First-principles data

DFT (PBEsol) run on (-111) facet of monoclinic HfO₂ hydroxylated to 2.3 terminal and 2.3 bridging OH sites per nm², band of the skeletal bend at Hf bonded to six O (mixed with the skeletal bend at Mo bonded to five C and O; skeletal bend at Hf bonded to seven O; one mode per cell) at the reacting site after the step Mo(CO)6 → Mo(CO)5* + CO, 1.3 nm² cell (remark: such values missed their lab check in r2SCAN+rVV10; the product may have lower forms; less sure, as it couples to atoms that were held) finished: harmonic frequency = 427 cm-1
ωB97X-D3(BJ) run on gaseous OsS3⁻, doublet, anion of: osmium trisulfide finished: harmonic frequency 1 of 6 (lowest to highest) = 99 cm-1, harmonic frequency 2 of 6 (lowest to highest) = 105 cm-1, harmonic frequency 3 of 6 (lowest to highest) = 168 cm-1, harmonic frequency 4 of 6 (lowest to highest) = 475 cm-1, harmonic frequency 5 of 6 (lowest to highest) = 537 cm-1, harmonic frequency 6 of 6 (lowest to highest) = 555 cm-1
RPBE at r2SCAN's lattice run on α-quartz SiO2 [P3221], N on O's site next to interstitial Na, charge +1, C1 symmetry, local vibrational mode: the 2nd highest of 2, an asymmetric Si-N-Si stretch, in a phonon gap (remark: its lab check passed, but had no case like this) finished: harmonic vibrational frequency = 962 cm-1
rev-vdW-DF2 run on otherwise H-covered Si(110), band of the Si-Si stretch of SiH3 bonded to Si (mixed with the Ge-Si stretch of SiH2 bonded to Ge and Si; one mode per cell) at the reacting site after the step Si2H6(g) → Si2H5* + H* (at two bonded surface atoms (bare Ge and bare Ge)), 1.3 nm² cell (remark: the product may have lower forms) finished: harmonic frequency = 435 cm-1
rev-vdW-DF2 run on hydroxylated α-Al₂O₃(0001) surface with 15.3 bridging OH groups per nm², band of the antisymmetric deformation of CH3 bonded to Si (6 modes per cell) at the reacting site after the step O-H* + SiMe3Cl → O-SiMe3* + HCl, 1.4 nm² cell (remark: such values missed their lab check in r2SCAN+rVV10; the product may have lower forms) finished: intensity-weighted centroid of the harmonic frequencies = 1428 cm-1
r2SCAN+rVV10 run on Ge(100)-(2×1) with 0.5 ML OH and 0.5 ML H (one of each on every dimer, OH all on one side of the row), band of the Ge-O stretch of O bonded to Ge and Hf (mixed with the Hf-O stretch of O bonded to Ge and Hf; one mode per cell) at the reacting site after the step O-H* + HfCl4 → O-HfCl3* + HCl, 1.3 nm² cell (remark: the product may have lower forms) finished: harmonic frequency = 472 cm-1, harmonic wavenumber with deuterium substituted for hydrogen = 474 cm-1
DFT (r2SCAN) run on zircon-type hafnium silicate, complex of a fluorine atom occupying an oxygen lattice site and a hafnium monovacancy, charge -3, Cs symmetry, local vibrational mode: the only one, mainly a stretch of Si-F, in a phonon gap (remark: its lab check passed, but had no case like this) finished: harmonic vibrational frequency = 827 cm-1, harmonic LVM frequency ω with one ³⁰Si instead of ²⁸Si at a distance of 1.62 Å from the defect F atom = 817 cm-1
PBEsol at r2SCAN's lattice run on 4H-silicon carbide, complex of a silicon monovacancy and hydrogen in an interstitial position, 4H polytype, charge -3, Cs symmetry, local vibrational mode: the highest of 3 found about its light atoms, mainly a stretch of C-H (remark: further local modes may be missing) finished: harmonic vibrational frequency = 2789 cm-1
ωB97X-D3(BJ) run on gaseous YH3⁻, doublet, anion of: yttrium trihydride finished: harmonic frequency 1 of 6 (lowest to highest) = 433 cm-1, harmonic frequency 2 of 6 (lowest to highest) = 466 cm-1, harmonic frequency 3 of 6 (lowest to highest) = 467 cm-1, harmonic frequency 4 of 6 (lowest to highest) = 1256 cm-1, harmonic frequency 5 of 6 (lowest to highest) = 1259 cm-1, harmonic frequency 6 of 6 (lowest to highest) = 1320 cm-1
DFT (PBEsol) run on β-Si3N4(0001) with 6.0 NH2 and 6.0 NH per nm², band of the N-H stretch of hydrogen-bonded NH bonded to two Si (the higher in wavenumber of 2 such; one mode per cell) at the reacting site after the step N-H* + SiH2I2 → N-SiH2I* + HI, 1.5 nm² cell (remark: such values missed their lab check in r2SCAN+rVV10; the product may have lower forms) finished: harmonic frequency = 3073 cm-1
ωB97X-D3(BJ) run on gaseous InI3⁺, doublet, cation of: indium triiodide finished: harmonic frequency 1 of 6 (lowest to highest) = 38 cm-1, harmonic frequency 2 of 6 (lowest to highest) = 57 cm-1, harmonic frequency 3 of 6 (lowest to highest) = 92 cm-1, harmonic frequency 4 of 6 (lowest to highest) = 163 cm-1, harmonic frequency 5 of 6 (lowest to highest) = 172 cm-1, harmonic frequency 6 of 6 (lowest to highest) = 304 cm-1
ωB97X-D3(BJ) run on gaseous POF⁻, doublet, anion of: fluorooxophosphorus finished: harmonic frequency 1 of 3 (lowest to highest) = 362 cm-1, harmonic frequency 2 of 3 (lowest to highest) = 622 cm-1, harmonic frequency 3 of 3 (lowest to highest) = 1139 cm-1